Simulation summary

crystal, symmetry, case, functional, remark, electron affinity (EA) [eV], experiment
Tl2O (thallous oxide), R-3m, "2D sheet, number of layers: 1", rev-vdW-DF2, -, 4.0, -
zincblende magnesium selenide, F-43m, "(110) facet, film thickness 8.4 Å", HSE06@PBE, -, 3.1, -
monoclinic HfO2, P21/c, "(001) surface, 5.2 Å film", DFT-PBE, -, 2.8, HfO2 (phase not stated): electron affinity = 2.7 eV
SiGe, I-4m2, "(100) facet, H-passivated thin film, t = 3.9 Å", PW91, -, 2.9, -
W2S3Se, Cm, "sheet, 2 layers", HSE06@PBE, doubtful, 4.0, -
CdPbSeTe, P3m1, "(11-20) facet, film thickness 11.6 Å", DFT-PBE, -, 3.5, -
Al3BN4, -, 2D sheet, DFT-PBE, -, 2.4, -
Li3PS4, I-42m, "(100) surface, 13.9 Å film", PBEsol0, -, 3.0, -
BaCl2 (barium dichloride), -, "(10-10)-oriented film, around 14 angstroms thick, outermost chlorine swapped out for fluorine", DFT-PBEsol, -, 2.1, -
In3PSb2, P3m1, "(11-20) facet, film thickness 6.7 Å", DFT-PBE, -, 4.3, -
TaSiC2, R3m, "(11-20) facet, film thickness 6.4 Å", DFT-PBE, -, 3.8, -
CdI2-type germanium(II) iodide, -, "2D sheet, number of layers: 1", rev-vdW-DF2, -, 3.9, -
AgReO4, I41/a, "(001) surface, 8.7 Å film", PW91, -, 5.0, -
α-V2O5, Pmmn, "(010) surface, 17.5 Å film", PW91, -, 5.4, V2O5 (Pmmn): electron affinity = 6.46 eV
MgCd3ZnTe5, R3m, "(11-20) facet, film thickness 9.0 Å", PBEsol+D3(BJ), -, 3.5, -
TlIn2P3, P3m1, "(11-20) facet, film thickness 8.4 Å", DFT-PBE, -, 4.0, -
InGaSe2, P-3m1, "sheet, 1 layer", DFT (LDA), doubtful, 4.6, -
α-quartz SiO2, P3121, "(10-10) surface, 5.7 Å film", PW91, -, 5.2, "SiO2 (amorphous): electron affinity = 0.9 eV (300 K, approximate)"
ZrSn3Se8, P-3m1, "2D sheet, 2-layer", LAK, -, 5.6, -
ZrNBr (zirconium nitride bromide), -, "P replacing N in a sheet, sublattice concentration 1/8", DFT (r2SCAN), doubtful, 4.7, -
elemental silicon-I, -, "(001) facet, H-passivated thin film, t = 10.9 Å", DFT (LDA), -, 3.9, -
GaP (gallium(III) phosphide), -, "(110)-oriented film, around 8 angstroms thick, outermost phosphorus swapped out for nitrogen", DFT-PBEsol, -, 4.9, -
Ga3AsSb2, P3m1, "(11-20) surface, 8.6 Å film", DFT-PBEsol, -, 3.9, -
Bi4Sb2Te9, -, "neutral Bi-on-Sb antisite in a sheet, 30-atom supercell", DFT-PBEsol, -, 4.4, -